{"formula": "AlBiO3", "sg": "R3m", "case": "+0.75% uniaxial strain along [11-20]", "xc": "PW91", "harmonic average of the effective mass of holes over crystal directions [m₀]": 1.401, "total energy per atom referenced to zero strain [meV atom⁻¹]": 0.253, "uniaxial stress σ (positive in tension) [GPa]": 1.167}
{"formula": "FeBi2ScO6", "sg": "R3", "case": "+3% biaxial strain in the (0001) plane, other dimensions held", "xc": "GGA-PBEsol", "harmonic average of the effective mass of holes over crystal directions [m₀]": 3.020, "maximum spin magnetic moment on a single atom [Bohr magnetons]": 3.939, "total energy per atom referenced to zero strain [meV atom⁻¹]": 21.23, "average in-plane stress (σxx + σyy)/2 (tensile > 0) [GPa]": 8.396}
{"formula": "ordered Mg0.5Cd0.5PbO2", "sg": "I4mm", "case": "+0.8% biaxial strain in the (001) plane", "xc": "rVV10", "remark": "doubtful: the gap is so narrow that the bands may be inverted", "harmonic average of the effective mass of holes over crystal directions [m₀]": 1.102}
{"formula": "Bi2ScAlO6", "sg": "P4/mmm", "xc": "GGA-PBEsol", "remark": "doubtful", "harmonic average of the effective mass of holes over crystal directions [m₀]": 1.409}
{"formula": "ZrAl6SrO12", "sg": "C2", "case": "-1% biaxial strain in the (100) plane", "xc": "GGA-PBE", "harmonic average of the effective mass of holes over crystal directions [m₀]": 2.499, "total energy per atom referenced to zero strain [meV atom⁻¹]": 1.591, "average in-plane stress (σxx + σyy)/2 (tensile > 0) [GPa]": -1.877}
{"formula": "ordered HfSe1.5S0.5", "case": "two-dimensional structure, -0.8% uniaxial strain along a shortest lattice vector", "xc": "GGA-PBEsol", "harmonic average of the effective mass of holes over crystal directions [m₀]": 0.169, "total energy per atom referenced to zero strain [meV atom⁻¹]": 0.759, "uniaxial stress (tension positive) [N/m]": -0.608}
{"formula": "WMo3S4Se4", "sg": "Pm", "xc": "GFN1-xTB (tight binding)", "remark": "doubtful: it relaxed to a cell whose proportions differ from the given one's by over 8%", "harmonic average of the effective mass of holes over crystal directions [m₀]": 0.902}
{"formula": "InAlSc3YN6", "sg": "Pmm2", "case": "+1.6% uniaxial strain along [100], other dimensions held", "xc": "GGA-PBEsol", "harmonic average of the effective mass of holes over crystal directions [m₀]": 0.451, "total energy per atom referenced to zero strain [meV atom⁻¹]": 3.522, "uniaxial stress σ (positive in tension) [GPa]": 6.233}
{"formula": "ordered AlSe0.75S0.25", "sg": "P3m1", "case": "-3% biaxial strain in the (0001) plane", "xc": "revPBE+D3(BJ)", "harmonic average of the effective mass of holes over crystal directions [m₀]": 0.446, "total energy per atom referenced to zero strain [meV atom⁻¹]": 17.56, "average in-plane stress (σxx + σyy)/2 (tensile > 0) [GPa]": -4.106}
{"formula": "In3GaSe3S", "case": "sheet, +2.4% biaxial strain in its plane", "xc": "GGA-PBE", "harmonic average of the effective mass of holes over crystal directions [m₀]": 2.683}
{"formula": "AgCuK4P2", "sg": "C2/m", "case": "+1.5% biaxial strain in the (100) plane, other dimensions held", "xc": "GGA-PBEsol", "harmonic average of the effective mass of holes over crystal directions [m₀]": 1.747, "total energy per atom referenced to zero strain [meV atom⁻¹]": 1.695, "average in-plane stress (σxx + σyy)/2 (tensile > 0) [GPa]": 0.759}
{"formula": "titanium orthosilicate (TiSiO4)", "sg": "P2", "case": "-1% biaxial strain in the (001) plane", "xc": "GGA-PBEsol", "remark": "doubtful", "harmonic average of the effective mass of holes over crystal directions [m₀]": 2.232}
{"formula": "Cd4SiS6", "sg": "Cc", "case": "+3.6% shear strain between [010] and [100]", "xc": "GGA-PBE", "harmonic average of the effective mass of holes over crystal directions [m₀]": 0.923}
{"formula": "ordered Ba0.5Sr0.5Cd2As2", "sg": "P-3m1", "case": "at 1 GPa", "xc": "GGA-PBE", "remark": "doubtful: the gap is so narrow that the bands may be inverted", "harmonic average of the effective mass of holes over crystal directions [m₀]": 0.059}
{"formula": "ferroelectric lithium niobate", "sg": "R3c", "xc": "GLLB-SC", "remark": "doubtful", "harmonic average of the effective mass of holes over crystal directions [m₀]": 2.389}
{"formula": "ScB3N4", "sg": "Cm", "xc": "r²SCAN", "remark": "doubtful", "harmonic average of the effective mass of holes over crystal directions [m₀]": 1.624}
{"formula": "Ti2ZrBa3O9", "sg": "Pmm2", "case": "at 2.5 GPa", "xc": "r²SCAN", "remark": "doubtful", "harmonic average of the effective mass of holes over crystal directions [m₀]": 1.308}
{"formula": "Sn2CO6", "sg": "C2", "xc": "LDA", "remark": "doubtful", "harmonic average of the effective mass of holes over crystal directions [m₀]": 4.126}
{"formula": "ordered Hf0.25Ti0.75O2", "sg": "C222", "case": "+2.25% uniaxial strain along [100], other dimensions held", "xc": "SCAN", "remark": "doubtful", "harmonic average of the effective mass of holes over crystal directions [m₀]": 2.296}
{"formula": "ordered HTa0.5Nb0.5O3", "sg": "R3", "xc": "PBE+D3(BJ)", "remark": "doubtful", "harmonic average of the effective mass of holes over crystal directions [m₀]": 2.148}
{"formula": "CdThSe3", "sg": "Cmcm", "xc": "LDA", "remark": "doubtful", "harmonic average of the effective mass of holes over crystal directions [m₀]": 0.266}
{"formula": "YPb2BiO6", "sg": "Fm-3m", "xc": "LAK", "remark": "doubtful", "harmonic average of the effective mass of holes over crystal directions [m₀]": 1.759}
{"formula": "AgSeVO5", "sg": "Pbcm", "case": "+1.5% biaxial strain in the (100) plane", "xc": "GGA-PBEsol", "harmonic average of the effective mass of holes over crystal directions [m₀]": 3.906, "total energy per atom referenced to zero strain [meV atom⁻¹]": 2.584, "average in-plane stress (σxx + σyy)/2 (tensile > 0) [GPa]": 2.245}
{"formula": "Fe3GaO6", "sg": "R3", "xc": "revPBE", "remark": "doubtful", "harmonic average of the effective mass of holes over crystal directions [m₀]": 1.689}